First-principles data

YPtP (yttrium platinum phosphide) (space group #187), (11-20) surface, 12.2 Å film | r²SCAN | density of states within about 0.2 eV of the Fermi level: 0.324 states/eV per atom
Ag8In2Sn (space group C2/m), (100) surface, 14.3 Å film | MGGAC (remark: doubtful) | density of states within about 0.2 eV of the Fermi level: 0.350 states/eV per atom
CuMn2Sn2 intermetallic (space group #51), Al-on-Sn substitution (Al_{Sn}) (6-fold site), 12.5% Al | r²SCAN | density of states within about 0.4 eV of the Fermi level: 0.533 states/eV per atom | spin polarisation near the Fermi level: -34.04 % | net spin moment of the cell: 25.83 μB | largest spin moment on one atom: 3.608 μB
CoNi2Al2, (10-11) film, about 9 Å thick (on the ordered crystal's own axes), with Si for the outermost Al | HSE | theoretical band gap: 0.00 eV
Ti5Co4Cu intermetallic (space group #123), (110) surface, 4.1 Å film | PET-OMat-S (machine-learned potential) | surface energy: 1.61 J/m2
Hf5TiN5 (hafnium titanium nitride) (space group #12), (100) surface, 4.7 Å film | HSE (remark: doubtful: it includes the strain energy of another functional's geometry) | surface energy: 3.11 J/m2
Al3Ga4P3As4 (space group #8), neutral H interstitial (H_{i}), 28-atom cell, from the pure elements | LDA (remark: doubtful: it includes the strain energy of another functional's geometry) | formation energy: 1.43 eV
SnGeBi4Te8, 2D form | r²SCAN | ionization potential: 5.11 eV
FeCo2NiSe6 (iron cobalt nickel selenide) (space group #146), neutral vacancy on the Se sublattice (V_{Se}) (site 2 of 2), 30-atom cell | vdW-DF-C09 | density of states within about 0.4 eV of the Fermi level: 0.866 states/eV per atom | spin polarisation near the Fermi level: -17.69 % | net spin moment of the cell: 5.866 μB | largest spin moment on one atom: 2.177 μB
Be2MgHg2Se3Te2 (space group #8) | GGA-PBEsol | Poisson's ratio (Hill average): 0.325 | longitudinal speed of sound in a polycrystal: 3.575 km/s | transverse speed of sound in a polycrystal: 1.819 km/s | elastic Debye temperature: 207.2 K
SnTiGe2O8 (space group #71) | HSE | volume: 10.2 Å³/atom
Hf3SnS8 (space group P2/m), sheet, 1 layer | r2SCAN+rVV10 | ionization potential: 6.86 eV